Calculated properties

AuAg₄Zn₄ (space group I4/mmm) | hybrid DFT (HSE06) | average DOS within approximately ±0.2 eV of the Fermi level 0.252 states/eV per atom